Calculated properties

Task: estimate the HSE06 hybrid DFT result for Cu2CdSnTeS3 (Cm) (remark: doubtful: it includes the strain energy of another functional's geometry).
Answer: energy of mixing ΔE_mix (reference states: Cu2CdSnTe4 and Cu2CdSnS4, both in space group I-42m) 27.82 meV atom⁻¹